With PET-MAD-S 1.6 (machine-learned potential), we obtain for NbW2Se4Te2 (space group P3m1) (remark: doubtful: it includes the strain energy of another functional's geometry) a heat of formation of -0.5 eV atom⁻¹.
With v2-sregTM, we obtain for Mn3B4 (space group Immm) (at 16 GPa) a net magnetic moment μ of 0.8 μ_B/atom.